Calculated properties

r²SCAN+rVV10 run on trivalent silicon defect bonded to three oxygen atoms near the SiO₂/Si(001) interface in model 3, 3.6 Å into the amorphous SiO2 from interface 2, total charge 0, reaction: Si• + NH3 → Si-NH2 + H (remark: one path at one site in one model; the bonds that change differ from those named; the products have a lower arrangement; not checked against measurements) finished: activation energy of the reverse reaction = 0.26 eV